Simulation summary

Calculations on Ti at an interstitial site in wurtzite GaN (P6_3mc) (charge +2, spin 1, about C3v symmetry, nucleus: Ga with 4 N at 1.94 to 1.97 Å, 4.08 Å from the atom with the most spin, mean of 3 alike) with DD-PBE0 on HSE06 geometries (remark: the isotropic part lacks core polarization) yield a gallium-69 contact hyperfine constant of -5.87 MHz and a Ga-69 dipolar hyperfine constant A_dip (A∥ = A_iso + 2A_dip) of -0.39 MHz.